Simulation summary

| compound | space group | system | method | remark | result |
|---|---|---|---|---|---|
| amorphous InGaZnO_x (In/Ga/Zn molar ratio 1/1/4) | - | O atom (neighbours Ga at 1.87 Å (which has 5 O), Zn at 2.02 Å (4 O), Ga at 2.10 Å (5 O), In at 2.25 Å (5 O)), defect-free, quenched sample 6 | HSE06 ΔSCF on r²SCAN geometries | not checked against measurements; a learned potential made the glass | core-level O 1s binding-energy shift (relative to its element's mean in the defect-free film) -0.14 eV |
| AlCl₄ on aluminum-terminated D0₂₃-structured ZrAl₃(110) | - | - | optB88-vdW//rev-vdW-DF2 | the same calculation in rev-vdW-DF2 missed its lab check | formation energy (against Al(s), HCl(g) and H2(g)) -6.94 eV |
| water attack on cluster-modeled SiO₂ (SiF₃-OSi(OH)₃) with Si-O bond rupture in aqueous solution | - | 4 further explicit waters, in pure water, associative path | LC-ωPBE-D3(BJ)/SMD//B3LYP-D4 | this method missed its lab check | Gibbs energy of the reactant complex relative to the separated reactants (25 °C) 13.4 kJ/mol; Gibbs energy of the first intermediate relative to the separated reactants (adduct, 25 °C) 6.2 kJ/mol; Gibbs energy of the second transition state relative to the separated reactants (H transfer, 25 °C) 9.4 kJ/mol; Gibbs energy of the second intermediate relative to the separated reactants (adduct, 25 °C) 1.5 kJ/mol; Gibbs energy of the third transition state relative to the separated reactants (H transfer, 25 °C) 25.5 kJ/mol; Gibbs energy of the third intermediate relative to the separated reactants (adduct, 25 °C) 20.5 kJ/mol |
| bare Al(111) | - | B atom (in B2H5; bonded to 4 H and B) of the adsorbed product of the step B2H6 → H* + B2H5* (B2H6 dissociates at its B-H bond), coverage 0.91 per nm² | RPBE ΔSCF on r²SCAN+rVV10 geometries | not checked against measurements; the product may have lower forms | core-level B 1s binding-energy shift (relative to B bonded to 4 H and B in gaseous B2H6, after adding the adsorbate-free surface's work function) -3.36 eV |
| adsorbed BH₂ on Me-amd-precovered (2.4 nm⁻²) Ru(101̄5) | - | 1.69 nm² cell, Me-amd: N,N'-dimethylacetamidinate | optB88-vdW//rev-vdW-DF2 | the same calculation in rev-vdW-DF2 missed its lab check on clean surfaces | formation energy (against BH3(g) and H2(g)) -2.13 eV |
| elementary step SiI₃N(C(CH₃)(NCH₃))(CH₃)* → I* + SiI₂N(C(CH₃)(NCH₃))(CH₃)* on Sc/Si-terminated ScSi(010), axis setting c < a < b | - | - | RPBE//rev-vdW-DF2 | it probably has a faster way to split; no saddle, as the path falls straight to the products; a reactant or product has no intact minimum; further bonds break past the saddle | energy of the proposed path's top relative to the gas-phase reactant -0.36 eV |
| one adsorbed antimony atom at a step with a triangular microfacet (B type) on the (111) surface of copper | - | - | r²SCAN+rVV10 | - | energy at the step's foot relative to the terrace -0.749 eV |
| SiH2Cl adsorbed on Ru/Si-terminated CsCl-type RuSi(110) precovered with 3.1 PF3 per nm² | - | 0.97 nm² cell | rev-vdW-DF2 | - | net Bader charge on the adsorbate 0.08 e; work function change on adsorption 0.08 eV; highest harmonic wavenumber of the adsorbate 2140 cm-1 |
| wurtzite AlN co-doped with Li (8.33% of cation sites) and V (8.33% of cation sites) | - | stress-free, one quasi-random Al40Li4V4N48 cell, lowest unconstrained path found for polarization reversal in 48 formula units | DFT (r2SCAN) | not checked against measurements; a structure has almost no gap, so the k-mesh may be too coarse; a structure wasn't relaxed in its final electronic state; an electronic state is unsure | switching barrier 63.4 meV per formula unit |
| gas-phase reaction Hf(CH3O)3Cp + SiH(OSiH3)3 → HfH(CH3O)2Cp + Si(OCH3)(OSiH3)3 | - | second reactant: a molecular model of a hydride; surface modeled: silica | ωB97M-V//ωB97X-D3(BJ) | not checked against measurements | reaction enthalpy at 298 K 27.9 kJ/mol; Gibbs energy of reaction at 100 °C and 1 bar 23.7 kJ/mol; Gibbs energy of reaction at 200 °C and 1 bar 22.6 kJ/mol; Gibbs energy of reaction at 300 °C and 1 bar 21.4 kJ/mol; Gibbs energy of reaction at 400 °C and 1 bar 20.2 kJ/mol |
| interstitial H in amorphous Sn-Zn oxide (Sn:Zn = 1:2) | - | mean over sites, Fermi level at the conduction band minimum, against ½H2 | DD-PBE0 | a learned potential made the glass; not checked against measurements | formation energy (charge +1) -0.36 eV |
| amorphous InGaZnO_x (In/Ga/Zn molar ratio 5/1/3) | - | O atom (bonded to 1 In, 1 Ga and 2 Zn at 1.85 to 2.17 Å) (the higher in coupling of 2 such), defect-free, quenched sample 5 | DFT (r2SCAN) | such values missed their lab check; a learned potential made the glass | quadrupole coupling C_Q of ¹⁷O -2.07 MHz; field-gradient asymmetry η 0.55 |
| ligand redistribution NbHF₄(g) + AlH₃(g) → NbH₂F₃(g) + AlH₂F(g) | - | - | ωB97X-D3(BJ) | - | Nb-F distance (reacting bond in the first reactant) 1.86 Å; Nb-F Mayer bond order (reacting bond in the first reactant) 0.95; Hirshfeld charge on the Nb in the first reactant 1.05 e; Al-H distance (reacting bond in the second reactant) 1.59 Å; Al-H Mayer bond order (reacting bond in the second reactant) 0.95; Hirshfeld charge on the Al in the second reactant 0.49 e |
| wurtzite indium nitride | - | Re-for-In substitution, with the pure elements as reservoirs | hybrid DFT (HSE06) | an unsure finite-size correction; a hybrid suits this metal reservoir poorly; not checked against measurements | formation energy with Fermi level in mid gap -1.59 eV; most stable charge with Fermi level in mid gap 4 e; formation energy with Fermi level at valence band top (charge +4) -2.95 eV |
| 2H-molybdenum ditelluride | P6₃/mmc | Ag at an interstitial site | r²SCAN+rVV10 | - | distance from the Ag atom to its nearest neighbour, Te (charge +1) 2.81 Å; distance from the Ag atom to its nearest neighbour, Te (charge 0) 2.81 Å |
| F at the grain boundary of a Σ3 (112)[11̄0] symmetric tilt bicrystal of fcc Ir | - | substituting for Ir, 2.76 solute atoms per nm² | DFT (r2SCAN) | - | shortest F-Ir distance 2.09 Å; Bader charge of the F solute -0.64 e; expansion normal to the boundary, relative to the clean one -0.02 Å |
| ZB gallium arsenide | - | Ti-for-Ga substitution, charge 0, spin 1/2, about D2d symmetry, nucleus: Ga with 4 As at 2.45 to 2.46 Å, 4.01 Å from the atom with the most spin, mean of 4 alike | DD-PBE0 on HSE06 geometries | the isotropic part lacks core polarization | isotropic ⁶⁹Ga hyperfine coupling a 0.92 MHz; axial ⁶⁹Ga hyperfine coupling b (A∥ = a + 2b) -0.70 MHz |
| HfZrO₄ (HZO) | Pc | complex of a C-for-O substitution and a N-for-O substitution, polar orthorhombic phase, Hf and Zr in alternate (001) planes, charge +3, at a 4-fold site of O and a 3-fold site of O, C1 symmetry, local vibrational mode: the 3rd highest of 3 | HSE06 at r²SCAN's lattice | its lab check passed, but had no case like this; the structure may be metastable in r2SCAN; may lie within the host's longitudinal optical band | harmonic wavenumber 838 cm-1 |
| α-quartz SiO2 | P3221 | N on O's site next to interstitial H, net spin 1 μB at charge -1 and 0 μB at charge -2, in a metastable form at charge -2 | HISS | one charge is never the lowest (negative U); the pair isn't bound at some charges; one vibration describes it poorly; from an extrapolated curve; such values missed their lab check | Huang Rhys factor (charge -2, from the geometry of charge -1) 80 |
| gas-phase protolysis Ir(MeCp)(cod) + N2H4 → Ir(NH2NH)(cod) + MeCpH | - | MeCpH: 1-methylcyclopentadiene, cod: 1,5-cyclooctadiene | r²SCAN-D4//ωB97X-D3(BJ) | the same calculation in ωB97M-V missed its lab check on activation energies; the saddle lies below the separated products | activation enthalpy at 298 K (from separated reactants, singlet path) 83.3 kJ/mol |
| anatase titanium dioxide | - | complex of a F-for-O substitution and an Y-for-Ti substitution, charge +1, spin 1/2, about C2v symmetry, nucleus: Y with 5 O at 2.14 to 2.33 Å and 1 F at 2.22 Å, part of the defect, 2.33 Å from the atom with the most spin | r²SCAN on HSE06 geometries | a lower, rearranged state exists | net spin on the atom (in its Voronoi cell) -0.002 electrons |
| transition state of the gas-phase abstraction Cu(Me-amd) + NH2 → Cu(CH3NC(CH2)NCH3) + NH3 | - | doublet path; Me-amd: N,N'-dimethylacetamidinate | ωB97X-D3(BJ) | - | magnitude of the imaginary frequency 1504 cm-1; Cu-N distance (additional bond between the two reactants) 1.98 Å; Cu-N Mayer bond order (additional bond between the two reactants) 0.61; total Hirshfeld charge on the first reactant's atoms 0.19 e; net spin population on the first reactant's atoms 1.01 |
| hydroxylated α-Al2O3(0001), with 15.3 bridging OH per nm² | - | surface O atom (bonded to 2 Al, and to Al of the adsorbate; accepting an H bond from O; 0.1 Å above the adsorbate-free surface's top heavy atom) beside the adsorbed product of the step O-AlEt2* + H2O2 → O-AlEt(OEt)* + H2O (earlier: AlEt3 monomer binds at O-H and loses Et as C2H6), coverage 0.73 per nm² | PBEsol ΔSCF on r²SCAN+rVV10 geometries | its lab check passed, but had no case like this; the product may have lower forms | core-level O 1s binding energy (from the vacuum level of the adsorbate-free surface, calibrated to one measured line) 534.14 eV; core-level O 1s binding-energy shift (relative to the substrate's own line) -0.20 eV |
| 3C-silicon carbide | F4̄3m | Ga-for-C substitution, charge +1, 2 unpaired electrons | DFT (r2SCAN) | rough, as its electronic state depends on the k-points | distance from Ga to Si (the nearest Si) 2.15 Å; stretching force constant between Ga and Si (the nearest Si) 17.0 eV/Å²; distance from Ga to Si (the 2nd to 4th nearest Si) 2.23 Å; stretching force constant between Ga and Si (the 2nd to 4th nearest Si) 9.7 eV/Å² |
| HfO2 | Pca21 | C on O's site next to Sr on Hf's site, charge -1, at a 3-fold site of O, C1 symmetry, local vibrational mode: the highest of 2, mainly a stretch of O-C | DFT (r2SCAN) | - | share of the mode's kinetic energy (on the defect's C) 0.65; share of the mode's kinetic energy (on an O 1.47 Å from the defect's C) 0.32 |
| vacancy-compensated 12.5 cation% Y-doped HfO₂ in the polar Pca21 structure (3.12% of O sites vacant, dopants grouped on neighbouring cation sites) | - | stress-free, Hf28Y4O62 cell, uniform polarization reversal through the tetragonal structure | r²SCAN+rVV10 | not checked against measurements | switching barrier 32.4 meV per formula unit; energy of the reversed state relative to the start, with the dopants left in place 18.0 meV per formula unit |
| isolated Au adatom at a close-packed step edge of V(110) | - | - | DFT (PBEsol) | the same calculation in r2SCAN+rVV10 missed its lab check on barriers | hopping barrier on the upper terrace 0.320 eV; hopping barrier along the step's foot 0.320 eV; Ehrlich-Schwoebel barrier by a hop (descent saddle less terrace saddle) 0.465 eV; Ehrlich-Schwoebel barrier by exchange (descent saddle less terrace saddle) 0.259 eV |
| hydroxylated wurtzite ZnO(0001) (5.6 bridging OH/nm²) | - | In atom (in C2H7InNO; bonded to O and N, and to 2 O of the surface) of the adsorbed product of the step O-In(NMe2)2* + H2O → O-In(NMe2)(OH)* + HNMe2 (earlier: In(NMe2)3 monomer binds at O-H and loses NMe2 as HNMe2), coverage 0.92 per nm² | HSE06 ΔSCF on r²SCAN+rVV10 geometries | its lab check passed, but had no case like this; the slab has an unscreened polarization field; the slab's own field lowers the top's lines by roughly 0.2 eV against the substrate's; its calibration, in a metal, may not carry over; the product may have lower forms | core-level In 3d5/2 binding energy (from the vacuum level of the adsorbate-free surface, calibrated to one measured line) 447.48 eV |
| Pd-substituted θ-CuAl₂(001) (Al-terminated, one Al → Pd, site depth 4.7 Å) | - | - | rev-vdW-DF2 | this method missed its lab check on pure metals | substitution energy (Pd taken from solid Pd, Al returned to solid Al) -0.80 eV |
| diamond(100)-(2×1), with one H on each dimer atom | - | etch step H2O2(g) → H2O (near the surface, with no covalent bond to it) + O (on a further C and a further H), with the surface's C-H parted (the first reaction of H2O2 near the C-C back bond of (*C)2(*CH)CH), 1.01 nm² cell | rev-vdW-DF2//r²SCAN+rVV10 | not checked against measurements | adsorption energy before reaction (negative if bound) -0.17 eV; reaction energy (from the separated reactants to the product) -2.97 eV |
| bare β-Si3N4(0001) | - | surface N atom (bonded to 2 Si, and to C of the adsorbate; 0.3 Å below the adsorbate-free surface's top heavy atom; one of 2 alike) beside intact adsorbed CoCp(CO)2, coverage 0.67 per nm² | r²SCAN on r²SCAN+rVV10 geometries | the surface is metastable, as it has a lower form | Bader charge of N (ground state) -1.90 e; Bader charge of N (with the core hole, counting its charge) -1.54 e |
| Si dangling bond (three O back bonds) near the SiO₂/Si(001) interface (model 3) | - | 3.6 Å into the amorphous SiO2 from interface 2, total charge 0, reaction: Si-H + NH3 → Si-NH2 + H2 | RPBE + transition-state theory with a kT/h prefactor | one path at one site in one model; the reactants have a lower arrangement; not checked against measurements | log10 of the zero-point-corrected forward rate per second (at 125 °C) -0.1; log10 of the zero-point-corrected forward rate per second (at 400 °C) 5.4 |